We ran DD-PBE0 on HSE06 geometries on a vacant B site in h-boron nitride (at the measured lattice, charge 0, spin 1/2, about C2v symmetry, nucleus: N with 2 B at 1.41 Å, 2.76 Å from the atom with the most spin) (remark: may be spin-contaminated) and found that its isotropic ¹⁴N hyperfine coupling a is -62.3 MHz, its axial ¹⁴N hyperfine coupling b (A∥ = a + 2b) is -36.3 MHz, its quadrupole coupling eQVzz/h of ¹⁴N is 5.48 MHz and its net spin on the atom (in its Voronoi cell) is -0.755 electrons. When Nb replacing Si in β-silicon nitride (charge -1, spin 1, about Cs symmetry, nucleus: N with 2 Si at 1.66 to 1.67 Å and 1 Nb at 2.02 Å, 2.02 Å from the atom with the most spin, mean of 2 alike) is calculated with DD-PBE0 on HSE06 geometries, the isotropic ¹⁴N hyperfine coupling a is -2.03 MHz, the axial ¹⁴N hyperfine coupling b (A∥ = a + 2b) is 1.23 MHz, the quadrupole coupling eQVzz/h of ¹⁴N is 1.32 MHz and the net spin on the atom (in its Voronoi cell) is 0.089 electrons. When a C–Hf defect pair (C_N–Hf_Al) in aluminum nitride (AlN) (charge -1, spin 1/2, about Cs symmetry, nucleus: N with 4 Al at 1.85 to 1.91 Å, 3.6 Å from the atom with the most spin) is calculated with HSE, the isotropic ¹⁴N hyperfine coupling a is 39.0 MHz, the axial ¹⁴N hyperfine coupling b (A∥ = a + 2b) is 2.36 MHz, the quadrupole coupling eQVzz/h of ¹⁴N is -0.25 MHz, the field-gradient asymmetry η is 0.51, the net spin on the atom (in its Voronoi cell) is 0.068 electrons and the net s spin on the atom (in its PAW sphere) is 0.012 electrons. We ran HSE on a B–In defect pair (B_Ga–In_Ga) in gallium nitride (GaN) (charge +1, spin 1/2, about C1 symmetry, nucleus: N with 3 Ga at 1.93 Å, with the most spin) and found that its isotropic ¹⁴N hyperfine coupling a is 31.5 MHz, its axial ¹⁴N hyperfine coupling b (A∥ = a + 2b) is 37.5 MHz, its quadrupole coupling eQVzz/h of ¹⁴N is 4.55 MHz, its field-gradient asymmetry η is 0.01, its net spin on the atom (in its Voronoi cell) is 0.819 electrons and its net s spin on the atom (in its PAW sphere) is 0.022 electrons. We ran PBEsol on HSE06 geometries on a Mg–N defect pair (Mg_Al–N_O) in α-alumina [R-3c, no. 167] (charge +1, spin 1/2, about C1 symmetry, nucleus: N with 1 O at 1.42 Å, 2 Al at 1.93 to 2.06 Å and 1 Mg at 2.15 Å, part of the defect and with the most spin) and found that its isotropic ¹⁴N hyperfine coupling a is 21.0 MHz, its axial ¹⁴N hyperfine coupling b (A∥ = a + 2b) is 34.3 MHz, its quadrupole coupling eQVzz/h of ¹⁴N is -6.93 MHz and its net spin on the atom (in its Voronoi cell) is 0.646 electrons. We ran HSE on an Al–N defect pair (Al_Mg–N_O) in magnesium oxide (MgO) (charge +1, spin 1/2, about C2v symmetry, nucleus: N with 1 Al at 1.98 Å and 5 Mg at 2.15 to 2.24 Å, part of the defect and with the most spin) and found that its isotropic ¹⁴N hyperfine coupling a is 13.8 MHz, its axial ¹⁴N hyperfine coupling b (A∥ = a + 2b) is 35.9 MHz, its quadrupole coupling eQVzz/h of ¹⁴N is 6.51 MHz, its field-gradient asymmetry η is 0.18, its net spin on the atom (in its Voronoi cell) is 0.780 electrons and its net s spin on the atom (in its PAW sphere) is 0.015 electrons. When an Al–N defect pair (Al_Hf–N_O) in hafnium oxide (HfO2) [Pca21, no. 29] (charge +3, spin 1/2, on the O site with 3 Hf at a mean 2.10 Å, about C1 symmetry, nucleus: N with 2 O at 1.32 to 1.35 Å and 1 Al at 1.95 Å, part of the defect and with the most spin) is calculated with DD-PBE0 on HSE06 geometries (remark: the electron may be partly the host's own), the isotropic ¹⁴N hyperfine coupling a is 41.3 MHz, the axial ¹⁴N hyperfine coupling b (A∥ = a + 2b) is 35.0 MHz, the quadrupole coupling eQVzz/h of ¹⁴N is 4.81 MHz and the net spin on the atom (in its Voronoi cell) is 0.575 electrons. We ran PBEsol on HSE06 geometries on a C–P defect pair (C_N–P_Si) in sinoite (disilicon dinitride oxide) (charge -1, spin 1/2, about C1 symmetry, nucleus: N with 2 Si at 1.68 to 1.70 Å and 1 P at 1.86 Å, 1.86 Å from the atom with the most spin) (remark: this charge is never the stable one) and found that its isotropic ¹⁴N hyperfine coupling a is 75.0 MHz, its axial ¹⁴N hyperfine coupling b (A∥ = a + 2b) is 8.13 MHz, its quadrupole coupling eQVzz/h of ¹⁴N is -2.17 MHz and its net spin on the atom (in its Voronoi cell) is 0.189 electrons.